DFT results

amorphous indium gallium zinc oxide with an atomic ratio of In:Ga:Zn = 2:3:1, O atom (bonded to 3 In at 2.05 to 2.17 Å), pristine structure from quench run 8 / DFT (r2SCAN) (remark: such values missed their lab check; a learned potential made the glass) / ¹⁷O QCC (C_Q) 5.72 MHz / η (EFG) 0.23
amorphous indium gallium zinc oxide with an atomic ratio of In:Ga:Zn = 10:1:1, O atom (bonded to 2 In and 1 Ga; 2.98 Å from the defect) at an O vacancy (charge 0; the missing O was bonded to 3 In and 1 Ga; nearest metals Ga at 1.7 Å, In at 1.9 Å, In at 2.4 Å, In at 2.9 Å and In at 3.5 Å) / HSE06 on r²SCAN geometries (remark: such values missed their lab check; a learned potential made the glass; the sign means little, as η is near 1) / ¹⁷O QCC (C_Q) -3.14 MHz
amorphous ternary oxide containing indium and gallium in a mole ratio of 1 to 2, O atom (bonded to 3 Ga; to 1 In and 3 Ga without the defect; 2.53 Å from the defect) at an O vacancy (charge 0; the missing O was bonded to 3 Ga; nearest metals Ga at 1.6 Å, Ga at 1.7 Å, Ga at 2.3 Å, Ga at 2.9 Å and Ga at 3.1 Å) / DFT (r2SCAN) (remark: such values missed their lab check; a learned potential made the glass) / ¹⁷O QCC (C_Q) 4.57 MHz / η (EFG) 0.66
amorphous In-Zn oxide (In:Zn = 1:5), O atom (bonded to 4 Zn; 2.53 Å from the defect) at an O vacancy (charge +2; the missing O was bonded to 1 In and 2 Zn; nearest metals In at 2.1 Å, Zn at 2.3 Å, Zn at 2.4 Å, Zn at 3.1 Å and Zn at 3.1 Å) / HSE06 on r²SCAN geometries (remark: such values missed their lab check; a learned potential made the glass) / ¹⁷O QCC (C_Q) -1.70 MHz
amorphous ternary oxide containing gallium and zinc in a mole ratio of 5 to 1, O atom (bonded to 2 Ga and 1 Zn; 2.70 Å from the defect) at interstitial H (charge -1; as a hydroxyl; nearest metals Zn at 2.5 Å, Ga at 2.5 Å, Ga at 2.6 Å, Ga at 2.6 Å and Ga at 2.8 Å) / LAK on r²SCAN geometries (remark: such values missed their lab check; a learned potential made the glass; metals trap two of the electrons) / ¹⁷O QCC (C_Q) 5.46 MHz
amorphous indium gallium zinc oxide with an atomic ratio of In:Ga:Zn = 3:1:2, O atom (bonded to 2 In and 2 Zn; 2.72 Å from the defect) at an O vacancy holding one H (charge -1; as H on metal; the missing O was bonded to 3 In and 1 Ga; nearest metals In at 2.0 Å, Ga at 2.1 Å, In at 2.2 Å, In at 2.2 Å and Zn at 3.3 Å) / LAK on r²SCAN geometries (remark: such values missed their lab check; a learned potential made the glass; it may ionize in a larger cell; metals trap two of the electrons, and in HSE06 such forms are almost never as stable as charge +1) / ¹⁷O QCC (C_Q) 2.33 MHz
amorphous ternary oxide containing gallium and zinc in a mole ratio of 1 to 1, O atom (bonded to 2 Ga and 1 Zn; 3.62 Å from the defect) at an O vacancy (charge 0; the missing O was bonded to 4 Zn; nearest metals Zn at 1.8 Å, Zn at 1.8 Å, Zn at 1.9 Å, Zn at 3.0 Å and Ga at 3.3 Å) / HSE06 on r²SCAN geometries (remark: such values missed their lab check; a learned potential made the glass) / ¹⁷O QCC (C_Q) 5.86 MHz
amorphous In2O3 (a-In2O3), O atom (bonded to 3 In; to 4 In without the defect; 3.56 Å from the defect) at interstitial H (charge -1; as a hydroxyl; nearest metals In at 2.5 Å, In at 2.6 Å, In at 2.8 Å, In at 2.9 Å and In at 3.3 Å) / LAK on r²SCAN geometries (remark: such values missed their lab check; a learned potential made the glass; it may ionize in a larger cell; metals trap two of the electrons, and in HSE06 such forms are almost never as stable as charge +1) / ¹⁷O QCC (C_Q) 3.17 MHz
amorphous ternary oxide containing gallium and zinc in a mole ratio of 2 to 1, O atom (bonded to 2 Ga and 1 Zn; 3.28 Å from the defect) at an O vacancy holding two H (charge +2; as one H on metal and a hydroxyl; the missing O was bonded to 2 Ga and 1 Zn; nearest metals Ga at 1.8 Å, Ga at 1.9 Å, Zn at 3.2 Å, Ga at 3.4 Å and Ga at 3.5 Å) / DFT (r2SCAN) (remark: such values missed their lab check; a learned potential made the glass) / ¹⁷O QCC (C_Q) 5.46 MHz / η (EFG) 0.59
amorphous indium gallium zinc oxide with an atomic ratio of In:Ga:Zn = 1:4:1, O atom (bonded to 1 In, 1 Ga and 1 Zn; 3.25 Å from the defect) at an O vacancy (charge 0; the missing O was bonded to 1 In, 1 Ga and 2 Zn; nearest metals Zn at 1.7 Å, In at 1.7 Å, Zn at 1.8 Å, Ga at 2.4 Å and Ga at 3.6 Å) / DFT (r2SCAN) (remark: such values missed their lab check; a learned potential made the glass) / ¹⁷O QCC (C_Q) 4.61 MHz / η (EFG) 0.15
amorphous ternary oxide containing indium and zinc in a mole ratio of 1 to 2, O atom (bonded to 1 In and 3 Zn at 1.97 to 2.19 Å), pristine structure from quench run 3 / HSE06 on r²SCAN geometries (remark: such values missed their lab check; a learned potential made the glass) / ¹⁷O QCC (C_Q) -2.38 MHz
amorphous ternary oxide containing indium and zinc in a mole ratio of 2 to 1, O atom (bonded to 3 In; 3.03 Å from the defect) at an O vacancy (charge +2; the missing O was bonded to 2 In and 1 Zn; nearest metals In at 2.1 Å, Zn at 2.4 Å, In at 3.0 Å, Zn at 3.0 Å and In at 3.2 Å) / DFT (r2SCAN) (remark: such values missed their lab check; a learned potential made the glass; includes a lasting rearrangement of the glass) / ¹⁷O QCC (C_Q) 4.56 MHz / η (EFG) 0.28
amorphous indium gallium zinc oxide with an atomic ratio of In:Ga:Zn = 3:1:1, O atom (bonded to 3 In and 1 Ga; to 2 In and 1 Ga without the defect; 2.93 Å from the defect) at an O vacancy holding one H (charge +1; as H on metal; the missing O was bonded to 2 In, 1 Ga and 1 Zn; nearest metals Ga at 1.7 Å, In at 2.2 Å, In at 2.3 Å, Zn at 2.7 Å and Ga at 3.2 Å) / HSE06 on r²SCAN geometries (remark: such values missed their lab check; a learned potential made the glass; includes a lasting rearrangement of the glass) / ¹⁷O QCC (C_Q) 3.70 MHz
amorphous indium gallium zinc oxide with an atomic ratio of In:Ga:Zn = 4:1:1, O atom (bonded to 3 In and 1 Ga at 1.96 to 2.27 Å), pristine structure from quench run 5 / DFT (r2SCAN) (remark: such values missed their lab check; a learned potential made the glass) / ¹⁷O QCC (C_Q) -2.11 MHz / η (EFG) 0.58
amorphous Ga-Zn oxide (Ga:Zn = 1:5), O atom (bonded to 1 Ga and 3 Zn at 1.89 to 2.09 Å), defect-free, quenched sample 4 / HSE06 on r²SCAN geometries (remark: such values missed their lab check; a learned potential made the glass) / ¹⁷O QCC (C_Q) -0.95 MHz
amorphous In-Ga-Zn oxide (In:Ga:Zn = 2:1:3), O atom (bonded to 1 In and 2 Zn at 1.91 to 2.11 Å), defect-free, quenched sample 7 / DFT (r2SCAN) (remark: such values missed their lab check; a learned potential made the glass) / ¹⁷O QCC (C_Q) 4.67 MHz / η (EFG) 0.60
amorphous Ga2O3 (a-Ga2O3), O atom (bonded to 3 Ga; 3.85 Å from the defect) at interstitial H (charge +1; as a hydroxyl; nearest metals Ga at 2.3 Å, Ga at 2.6 Å, Ga at 2.7 Å, Ga at 2.7 Å and Ga at 2.9 Å) / DFT (r2SCAN) (remark: such values missed their lab check; a learned potential made the glass) / ¹⁷O QCC (C_Q) 5.82 MHz / η (EFG) 0.31
amorphous ternary oxide containing indium and gallium in a mole ratio of 2 to 1, O atom (bonded to 2 In and 2 Ga; 2.51 Å from the defect) at interstitial H (charge -1; as H on metal; nearest metals In at 1.9 Å, In at 2.0 Å, In at 2.3 Å, Ga at 3.2 Å and In at 3.3 Å) / DFT (r2SCAN) (remark: such values missed their lab check; a learned potential made the glass; usually not the lowest form at this charge) / ¹⁷O QCC (C_Q) -1.80 MHz / η (EFG) 0.76
amorphous In-Zn oxide (In:Zn = 1:1), O atom (bonded to 3 In and 2 Zn at 2.06 to 2.31 Å), defect-free, quenched sample 6 / DFT (r2SCAN) (remark: such values missed their lab check; a learned potential made the glass) / ¹⁷O QCC (C_Q) -0.57 MHz / η (EFG) 0.78
amorphous In-Ga-Zn oxide (In:Ga:Zn = 1:3:6), O atom (bonded to 1 Ga and 2 Zn at 1.80 to 1.94 Å), defect-free, quenched sample 7 / DFT (r2SCAN) (remark: such values missed their lab check; a learned potential made the glass) / ¹⁷O QCC (C_Q) 5.05 MHz / η (EFG) 0.44
amorphous In-Ga oxide (In:Ga = 1:5), O atom (bonded to 2 In and 1 Ga; to 2 In and 2 Ga without the defect; 1.83 Å from the defect) at an O vacancy (charge +2; the missing O was bonded to 1 In and 2 Ga; nearest metals Ga at 1.9 Å, In at 2.2 Å, Ga at 2.3 Å, Ga at 3.2 Å and Ga at 3.3 Å) / HSE06 on r²SCAN geometries (remark: such values missed their lab check; a learned potential made the glass) / ¹⁷O QCC (C_Q) 4.96 MHz
amorphous In-Ga oxide (In:Ga = 1:1), O atom (bonded to 3 Ga; to 1 In and 2 Ga without the defect; 2.65 Å from the defect) at interstitial H (charge -1; as H on metal; nearest metals In at 1.7 Å, Ga at 2.7 Å, In at 2.8 Å, Ga at 2.8 Å and Ga at 3.4 Å) / LAK on r²SCAN geometries (remark: such values missed their lab check; a learned potential made the glass; usually not the lowest form at this charge; the sign means little, as η is near 1) / ¹⁷O QCC (C_Q) -4.29 MHz
amorphous indium gallium zinc oxide with an atomic ratio of In:Ga:Zn = 3:2:1, O atom (bonded to 2 In and 1 Ga at 1.90 to 2.20 Å), pristine structure from quench run 7 / HSE06 on r²SCAN geometries (remark: such values missed their lab check; a learned potential made the glass; the sign means little, as η is near 1) / ¹⁷O QCC (C_Q) 5.43 MHz
amorphous indium gallium zinc oxide with an atomic ratio of In:Ga:Zn = 1:1:4, O atom (bonded to 2 Ga and 2 Zn; 2.60 Å from the defect) at an O vacancy with one H 3.8 Å away (charge -1; as H on metal; the missing O was bonded to 1 In, 1 Ga and 2 Zn; the metals nearest to the vacant site are Zn at 1.6 Å, In at 1.6 Å, Zn at 2.1 Å, Zn at 2.4 Å and Ga at 2.9 Å) / LAK on r²SCAN geometries (remark: such values missed their lab check; a learned potential made the glass; it may ionize in a larger cell; metals trap two of the electrons, and in HSE06 such forms are almost never as stable as charge +1) / ¹⁷O QCC (C_Q) 3.25 MHz